DFT results

crystal	space group	case	method	remark	result
YbPtSb	F-43m, No. 216	neutral Yb self-interstitial, 24-atom cell	DFT-HSE06	-	N(E) within ~0.4 eV of EF 1.180 states/eV per atom
Ag8In3	C2/m, No. 12	-	HISS	-	N(E) within ~0.4 eV of EF 0.229 states/eV per atom
Y2IrNi3	R-3m, No. 166	Au at the Ir position, 1 in 4	optB88-vdW	-	N(E) within ~0.4 eV of EF 0.782 states/eV per atom
LaY5Sb3As3	Cm, No. 8	-	DFT-HSE06	-	N(E) within ~0.4 eV of EF 0.089 states/eV per atom
AlB2-type VB2	P6/mmm, No. 191	-	DFT-r2SCAN	-	N(E) within ~0.4 eV of EF 0.370 states/eV per atom
Cu2Ti3CrS8	R-3m, No. 166	N at the S position (next to 1 Cu and 3 Ti), 1 in 16	r2SCAN+rVV10	not the ground state	N(E) within ~0.4 eV of EF 0.271 states/eV per atom; largest on-site spin moment 2.774 μB
Ba5As2	P-1	neutral Ba vacancy (3-fold site), 28-atom cell	DFT-HSE06	-	N(E) within ~0.4 eV of EF 0.705 states/eV per atom
Hf4NbCN4	R3m, No. 160	neutral H at an interstitial site, 30-atom cell	DFT-r2SCAN	-	N(E) within ~0.4 eV of EF 0.288 states/eV per atom
InAl3N3As	Pm	Te substituting for As, 1 in 4	DFT-HSE06	-	N(E) within ~0.4 eV of EF 0.083 states/eV per atom
Y3Mn3S8	R-3m, No. 166	neutral Y vacancy, 28-atom cell	DFT-r2SCAN	not the ground state	N(E) within ~0.4 eV of EF 0.295 states/eV per atom; spin polarization around the Fermi energy 98.90 %; net spin magnetic moment per cell 25 μB; largest on-site spin moment 4.191 μB
CuO	P4_2/mmc, No. 131	Ti at the Cu position, 1 in 16	DFT-PBEsol	-	N(E) within ~0.4 eV of EF 0.579 states/eV per atom; largest on-site spin moment 0.216 μB
Mg4Pd3	R-3, No. 148	Li at the Pd position, 1 in 12	DFT-HSE06	doubtful	N(E) within ~0.4 eV of EF 0.327 states/eV per atom
PtNi3Si5	P3m1, No. 156	Pd at the Ni position (next to 1 Pt and 7 Si), 1 in 12	DFT-PBEsol	-	N(E) within ~0.4 eV of EF 0.303 states/eV per atom
MgVGe	P4/nmm, No. 129	neutral Ge self-interstitial, 24-atom cell	DFT (LDA)	-	N(E) within ~0.4 eV of EF 0.403 states/eV per atom
Au5Cu3	Cmmm, No. 65	neutral Au vacancy (site 2 of 3), 32-atom cell	rev-vdW-DF2	-	N(E) within ~0.4 eV of EF 0.303 states/eV per atom
CdI2-type HfTe2	-	Ir at the Hf position, 1 in 9	DFT-HSE06	-	N(E) within ~0.4 eV of EF 0.162 states/eV per atom
Mg9AgIn2	P4/mmm, No. 123	-	mBEEF	-	N(E) within ~0.4 eV of EF 0.401 states/eV per atom
CaMg11Pd	P-1, No. 2	neutral Pd antisite on the Mg site (next to 2 Ca, 9 Mg and 1 Pd), 26-atom cell	DFT-r2SCAN	-	N(E) within ~0.4 eV of EF 0.453 states/eV per atom
BaInBi4	F-43m	-	DFT-r2SCAN	doubtful	N(E) within ~0.4 eV of EF 0.522 states/eV per atom
CaPt4P2	P4_2/mnm, No. 136	neutral Pt vacancy, 28-atom cell	DFT (LDA)	-	N(E) within ~0.4 eV of EF 0.455 states/eV per atom
Ti3AuC	Cmcm, No. 63	neutral Ti antisite on the Au site, 30-atom cell	DFT-HSE06	-	N(E) within ~0.4 eV of EF 0.541 states/eV per atom
Pt2NiAl3	R3m, No. 160	-	DFT-r2SCAN	-	N(E) within ~0.4 eV of EF 0.471 states/eV per atom
TiRhCo2	P4/mmm, No. 123	neutral Ti vacancy, 32-atom cell	r2SCAN+rVV10	-	N(E) within ~0.4 eV of EF 0.747 states/eV per atom; spin polarization around the Fermi energy -65.95 %; net spin magnetic moment per cell 24.85 μB; largest on-site spin moment 1.789 μB
Fe5Co	P2/m	-	DFT-r2SCAN	-	N(E) within ~0.4 eV of EF 0.574 states/eV per atom; spin polarization around the Fermi energy -49.32 %; VRH shear modulus G 79.96 GPa; VRH Young's modulus 210.6 GPa; largest on-site spin moment 2.874 μB; polycrystalline Poisson's ratio ν (Hill average) 0.317